Calculated properties

1. LaBi2GaBr3 (space group P4/mmm, #123): PBEsol (remark: doubtful: the cell and its end members may not have kept one structure) mixing energy relative to La3GaBr3 and Bi3GaBr3 in the Pm-3m structure 3.870 meV/atom